First-principles data

compound, space group, system, functional, remark, result
chain-C6 adsorbed on Rh(111), -, chain-C6: a chain of bare carbon atoms, rev-vdW-DF2, this method missed its lab check, reaction energy of formation from gaseous CH4 and gaseous H2 10.07 eV
gaseous InMe(NH2)2, -, name: diamido(methyl)indium, ωB97M-V without VV10//ωB97X-D3(BJ), -, electric dipole moment 1.33 D
the reaction SiHN(C(CH3)(NCH(CH3)2))(CH(CH3)2)* → SiN(C(CH3)(NCH(CH3)2))(CH(CH3)2)* + H* on Ni/Si-terminated NiSi(111), -, -, optB88-vdW//rev-vdW-DF2, not checked against measurements; the surface itself rearranges, reaction energy with each species adsorbed separately -0.74 eV
CuAu-ordered GaAlAs2, "P-4m2, no. 115", "carbon-for-aluminum substitution, ordered alloy", DD-RSH-CAM, this method missed its lab check on levels, "zero-phonon line energy E_ZPL for capture of a hole by the defect with charge 0 1.35 eV; reorganization energy for hole capture by the q = 0 defect 0.19 eV; average vibrational quantum for hole capture by a center of charge 0 30 meV; lower bound on the HR factor for hole capture at charge 0 6.4; classical hole capture barrier (q = 0) 1.78 eV; free-to-bound emission peak (radiative hole capture, initial q = 0) 1.16 eV"